Formula, System, Functional, Remark, Result
cluster of 6 Zn atoms on the bare RuO2(110) surface, "lowest total energy among the structures sampled, no cluster-surface reaction", r²SCAN+rVV10, this method missed its lab check; the slab's magnetism may be an artefact; a cluster changed between flat and heaped in this method, "cluster binding energy per atom vs. separated adatoms on the surface (positive = bound) 0.60 eV; E_(N−1) + E1 − EN (adsorbed clusters and isolated adatom) 0.66 eV; energy per atom above the bulk-metal reference -0.19 eV; average binding energy per atom of the supported cluster, free-atom reference (positive = bound) 1.88 eV; fragmentation energy into adsorbed clusters of 4 and 2 atoms -0.11 eV; fragmentation energy into adsorbed clusters of 3 and 3 atoms 0.49 eV"
2-atom Bi cluster on a free-standing MoS2 monolayer with 1/16 of the top-layer S atoms removed, "lowest total energy among the structures sampled, no cluster-surface reaction", rev-vdW-DF2, the same calculation in r2SCAN+rVV10 missed its lab check; each separated part has a vacancy of its own; the flat form isn't level, cluster binding energy per atom vs. separated adatoms on the surface (positive = bound) -0.90 eV; E_(N−1) + E1 − EN (adsorbed clusters and isolated adatom) -1.80 eV
In_3 on bare Si(100)-p(2×2) with tilted (buckled) dimers, "lowest total energy among the structures sampled, no cluster-surface reaction", r²SCAN+rVV10, this method missed its lab check, "cluster binding energy per atom vs. separated adatoms on the surface (positive = bound) 0.34 eV; E_(N−1) + E1 − EN (adsorbed clusters and isolated adatom) 0.18 eV; average binding energy per atom of the supported cluster, free-atom reference (positive = bound) 3.10 eV"
3-atom Mg cluster on TiN(111) terminated by a complete NH layer at the positions of the next N layer, "lowest total energy among the structures sampled, no cluster-surface reaction", r²SCAN+rVV10, this method missed its lab check; an idealized termination, "cluster binding energy per atom vs. separated adatoms on the surface (positive = bound) 0.06 eV; E_(N−1) + E1 − EN (adsorbed clusters and isolated adatom) 0.09 eV; energy per atom above the bulk-metal reference 0.09 eV; average binding energy per atom of the supported cluster, free-atom reference (positive = bound) 1.73 eV"
a 5-atom Mg cluster on Mo(110), "lowest form found, unreacted with the surface", r²SCAN+rVV10, this method missed its lab check, "cluster binding energy per atom vs. separated adatoms on the surface (positive = bound) 0.11 eV; energy per atom above the bulk-metal reference -0.61 eV; average binding energy per atom of the supported cluster, free-atom reference (positive = bound) 2.43 eV; fragmentation energy into adsorbed clusters of 3 and 2 atoms 0.27 eV"
3-atom Nb cluster on α-SiO2(101) (cristobalite) with a surface F density of 4.9 nm⁻², "lowest total energy among the structures sampled, no cluster-surface reaction", PBEsol, the same calculation in r2SCAN+rVV10 missed its lab check; a much lower form may have been missed; rests on an intact structure that is metastable against reacting with the surface; the flat form isn't level, cluster binding energy per atom vs. separated adatoms on the surface (positive = bound) 3.63 eV; E_(N−1) + E1 − EN (adsorbed clusters and isolated adatom) 5.30 eV; energy per atom above the bulk-metal reference 3.66 eV
Sn_6 on bare Ge(100)-p(2×2) with tilted (buckled) dimers, "lowest total energy among the structures sampled, no cluster-surface reaction", HSE06+D3(BJ)//r²SCAN+rVV10, "the same calculation in r2SCAN+rVV10 missed its lab check; a larger cell may hold a lower, longer shape; rests on an intact structure that is metastable against reacting with the surface; the flat form isn't level", "cluster binding energy per atom vs. separated adatoms on the surface (positive = bound) 0.37 eV; average binding energy per atom of the supported cluster, free-atom reference (positive = bound) 3.58 eV; fragmentation energy into adsorbed clusters of 4 and 2 atoms 0.14 eV"
Ta_3 cluster supported on a MoSe2 monolayer, "lowest total energy among the structures sampled, no cluster-surface reaction", r²SCAN+rVV10, this method missed its lab check; rests on an intact structure that is metastable against reacting with the surface, "cluster binding energy per atom vs. separated adatoms on the surface (positive = bound) 2.07 eV; energy per atom above the bulk-metal reference 3.73 eV; average binding energy per atom of the supported cluster, free-atom reference (positive = bound) 4.58 eV"
6-atom Pd nanocluster on the clean (10-10) face of wurtzite-type ZnO, "lowest total energy among the structures sampled, no cluster-surface reaction", PBEsol, the same calculation in r2SCAN+rVV10 missed its lab check, "cluster binding energy per atom vs. separated adatoms on the surface (positive = bound) 1.05 eV; E_(N−1) + E1 − EN (adsorbed clusters and isolated adatom) 1.40 eV; energy per atom above the bulk-metal reference 1.32 eV; average binding energy per atom of the supported cluster, free-atom reference (positive = bound) 3.12 eV; fragmentation energy into adsorbed clusters of 4 and 2 atoms 2.18 eV; fragmentation energy into adsorbed clusters of 3 and 3 atoms 2.07 eV"